crystal & space group & case & functional & remark & result \\
\hline
ordered MoSi0.5Ge1.5 & Cm & - & PBEsol & - & shear modulus (Hill average) 156.8 GPa; Young's modulus (Hill average) 368.4 GPa; Drude plasma energy (mean over directions) 2.409 eV; resistivity times mean free path, ρλ (mean over directions) 45.03 10⁻¹⁶ Ω m²; Poisson's ratio (Hill average) 0.175; longitudinal speed of sound in a polycrystal 6.886 km/s \\
SrZn2Al2 & I4/mmm & - & LDA & doubtful: it includes the strain energy of another functional's geometry & formation energy -0.3 eV/atom \\
SrMgGaGe2 & I-4m2 & - & HSE06 & - & bulk modulus 51 GPa \\
Ag5Al & P-62m & - & LDA+SOC & doubtful: it includes the strain energy of another functional's geometry & formation energy -0.1 eV/atom \\
CrB-type YSi & Cmcm & - & r²SCAN+D3(BJ)-ATM & - & density of states within about 0.2 eV of the Fermi level 0.479 states/eV per atom; mean Fermi velocity 4.724 10⁵ m/s \\
BaZnOSe & Cmcm & - & PBEsol & - & bulk modulus 60 GPa \\
AlBP2 & R3m & - & mBJ & - & theoretical band gap 1.3 eV \\
YHfNi4Ga2 & P-6m2 & - & PBEsol & - & resistivity at 300 K 22 μΩ cm \\
Lu2In2Se5S & Cm & - & rVV10 & - & density 5.923 g/cm³; mean distance to the nearest neighbour 2.660 Å; lattice constant a 20.51 Å; lattice constant b 4.118 Å; lattice constant c 7.125 Å; β of the conventional cell 110.3 ° \\
Ag4InSn3Sb4 & Pm & - & PBEsol & - & formation energy 0.0 eV/atom \\
Ta2CTe2 & R-3m & cell parameters taken from Ta2CSe2 & HSE06+D3(BJ) & - & density of states within about 0.2 eV of the Fermi level 0.138 states/eV per atom \\
CaMg3Zn & I4mm & - & r²SCAN & - & formation energy -0.1 eV/atom \\